{"compound": "a-Zr2Al2O7", "system": "reaction Zr-O + NH3 → Zr-NH2 + H-O of one molecule with one Zr-O bond, minimum over the sampled bonds of this type", "method": "rev-vdW-DF2 on r2SCAN+rVV10 geometries", "remark": "the same calculation in r2SCAN+rVV10 missed its lab check on reaction energies; a learned potential made the glass; the search is unsure in glasses with a metal; the attacked bond doesn't fully break", "reaction energy ΔE referenced to the isolated molecule and the bare glass, negative if favorable [eV]": 0.78}
{"compound": "atomically adsorbed hydrogen on Ni-covered NiSi2(111) (Si-terminated, initial Ni coverage 13.0 per nm²)", "system": "supercell area of 1.15 nm²", "method": "optB88-vdW//rev-vdW-DF2", "remark": "the same calculation in rev-vdW-DF2 missed its lab check on clean surfaces", "formation energy E_f with respect to gaseous H2 [eV]": -0.03, "E_ads − E_ads(clean surface), positive if weaker [eV]": 0.27}